DFT results

Crystal & Theory & Remark & Result \\
\hline
isolated Au adatom on Al(111) under 1.5% biaxial tensile strain & transition-state theory on PBEsol with r²SCAN+rVV10's prefactor & not checked against measurements & surface-diffusion hop rate per path, lowest-barrier direction, 25 °C 5e+10 s⁻¹ \\
adsorbed Ni monomer on two Ni monolayers grown pseudomorphically on Ru(0001) & transition-state theory on r²SCAN+rVV10 & not checked against measurements; a lower route may have been missed; it's partly embedded in the top layer; the added element's arrangement is assumed; the prefactor is assumed, and may be tenfold off & surface-diffusion hop rate per path, lowest-barrier direction, 25 °C 1.5e+09 s⁻¹; surface-diffusion hop rate per path, lowest-barrier direction, 100 °C 1e+10 s⁻¹; surface-diffusion hop rate per path, lowest-barrier direction, 250 °C 9.5e+10 s⁻¹; surface-diffusion hop rate per path, lowest-barrier direction, 400 °C 3.5e+11 s⁻¹ \\
single Pt adatom on monolayer h-BN under 3% of biaxial tension & transition-state theory on PBEsol with r²SCAN+rVV10's prefactor & the same calculation in r2SCAN+rVV10 missed its lab check on barriers & surface-diffusion hop rate per path, lowest-barrier direction, 25 °C 0.019 s⁻¹; surface-diffusion hop rate per path, lowest-barrier direction, 100 °C 12 s⁻¹; surface-diffusion hop rate per path, lowest-barrier direction, 250 °C 19000 s⁻¹; surface-diffusion hop rate per path, lowest-barrier direction, 400 °C 1.1e+06 s⁻¹ \\
isolated W adatom on Ir(111) under 1.5% biaxial tensile strain & transition-state theory on RPBE with r²SCAN+rVV10's prefactor & not checked against measurements & surface-diffusion hop rate per path, lowest-barrier direction, 25 °C 23 s⁻¹; surface-diffusion hop rate per path, lowest-barrier direction, 100 °C 3900 s⁻¹; surface-diffusion hop rate per path, lowest-barrier direction, 250 °C 1.4e+06 s⁻¹; surface-diffusion hop rate per path, lowest-barrier direction, 400 °C 3.5e+07 s⁻¹ \\
sulfur adatom on titanium (0001) & transition-state theory on RPBE & the same calculation in r2SCAN+rVV10 missed its lab check on barriers; the prefactor is assumed, and may be tenfold off; only a scale, as the barrier is under 3 kT & surface-diffusion hop rate per path, lowest-barrier direction, 400 °C 8.2e+11 s⁻¹ \\
indium adatom on palladium (100) & transition-state theory on RPBE with PBEsol's prefactor & the same calculation in r2SCAN+rVV10 missed its lab check on barriers; the slab's magnetism may be an artefact & surface-diffusion hop rate per path, lowest-barrier direction, 25 °C 19000 s⁻¹; surface-diffusion hop rate per path, lowest-barrier direction, 100 °C 890000 s⁻¹; surface-diffusion hop rate per path, lowest-barrier direction, 250 °C 7e+07 s⁻¹; surface-diffusion hop rate per path, lowest-barrier direction, 400 °C 7.9e+08 s⁻¹ \\
nitrogen adatom on rhenium (0001) & transition-state theory on r²SCAN+rVV10 & this method missed its lab check on barriers & surface-diffusion hop rate per path, lowest-barrier direction, 25 °C 1500 s⁻¹; surface-diffusion hop rate per path, lowest-barrier direction, 100 °C 140000 s⁻¹; surface-diffusion hop rate per path, lowest-barrier direction, 250 °C 2.5e+07 s⁻¹; surface-diffusion hop rate per path, lowest-barrier direction, 400 °C 4.5e+08 s⁻¹ \\
a single Sb adatom on bare CoSi2(111), ending in a Si-Co-Si trilayer & transition-state theory on r²SCAN+rVV10 & this method missed its lab check on barriers & surface-diffusion hop rate per path, lowest-barrier direction, 25 °C 170 s⁻¹; surface-diffusion hop rate per path, lowest-barrier direction, 100 °C 18000 s⁻¹; surface-diffusion hop rate per path, lowest-barrier direction, 250 °C 3.7e+06 s⁻¹; surface-diffusion hop rate per path, lowest-barrier direction, 400 °C 7e+07 s⁻¹ \\